Simulation summary

Sc2Mg6N (scandium magnesium nitride) in R-3m / DFT-r2SCAN (remark: the magnetic order is undecided) / net magnetic moment: 0.1 μB/atom
K9NaNi5O10 in I4 / r2SCAN+U / net magnetic moment: 0.0 μB/atom
LaGaN2 (lanthanum gallium nitride) in Cmcm / DFT-r2SCAN / net magnetic moment: 0.0 μB/atom
Ta9Nb4O10 (tantalum niobium oxide) in P4/mmm / DFT-r2SCAN / net magnetic moment: 0.0 μB/atom
AlB2-type ThAl2 / DFT-PBEsol / net magnetic moment: 0.0 μB/atom
LaGeAsO6 in P312 / DFT-HSE06 / net magnetic moment: 0.0 μB/atom
LiB4 (lithium boride) in Immm / DFT-r2SCAN / net magnetic moment: 0.0 μB/atom
YBeC5 (yttrium beryllium carbide) in Amm2 / DFT-r2SCAN / net magnetic moment: 0.0 μB/atom
CsRbCd2MnTe4 in Ima2 / r2SCAN+rVV10 / net magnetic moment: 0.0 μB/atom
Ra-Hg-Sn-Bi compound Ra8Hg4Sn3Bi in Pm-3m / DFT-r2SCAN / net magnetic moment: 0.0 μB/atom
delafossite CuCrO2 / DFT-r2SCAN / net magnetic moment: 0.0 μB/atom
KBaCu2Sb2 (potassium barium copper antimonide) in P-3m1 / r2SCAN+rVV10 / net magnetic moment: 0.0 μB/atom
LaLuTi2O5S2 in I4mm / DFT-r2SCAN / net magnetic moment: 0.0 μB/atom
GaSO3Cl2F in Cm / r2SCAN+rVV10 / net magnetic moment: 0.0 μB/atom
monoclinic Y2WO6 / r2SCANh / net magnetic moment: 0.0 μB/atom
ordered Mg0.75Zn0.25O in Pm-3m / DFT-r2SCAN / net magnetic moment: 0.0 μB/atom